{"compound": "PbPtSe3", "space_group": "#148", "method": "r²SCAN+rVV10", "bulk modulus [GPa]": 51}
{"compound": "Zr4NbN5", "space_group": "#87", "method": "r2SCAN meta-GGA", "bulk modulus [GPa]": 272}
{"compound": "Sc3AlO", "space_group": "Pm-3m", "method": "r²SCAN+rVV10", "bulk modulus [GPa]": 112}
{"compound": "NbBi2", "space_group": "#140", "method": "r²SCAN+rVV10", "bulk modulus [GPa]": 97}
{"compound": "NaPTeO5", "space_group": "#2", "method": "r²SCAN+rVV10", "bulk modulus [GPa]": 48}
{"compound": "Y2PaTc2", "space_group": "C2/c", "method": "DFT (PBEsol)", "bulk modulus [GPa]": 99}
{"compound": "Mg4V2O9", "space_group": "#165", "method": "r2SCAN meta-GGA", "bulk modulus [GPa]": 169}
{"compound": "MgBe2S3", "space_group": "#9", "method": "r²SCAN+rVV10", "bulk modulus [GPa]": 83}
{"compound": "Mo2Co", "space_group": "#140", "method": "r2SCAN meta-GGA", "bulk modulus [GPa]": 257}
{"compound": "PtAuInBi", "space_group": "#25", "method": "r2SCAN meta-GGA", "bulk modulus [GPa]": 99}
{"compound": "Ti8O5N3F8", "space_group": "#123", "method": "DFT (PBEsol)", "bulk modulus [GPa]": 211}
{"compound": "LaMo2Si2C", "space_group": "#123", "method": "r2SCAN meta-GGA", "bulk modulus [GPa]": 174}